Simulation summary

magnesium sulphide (P-6m2, No. 187) by DFT-HSE06 => calculated lowest direct bandgap 4.25 eV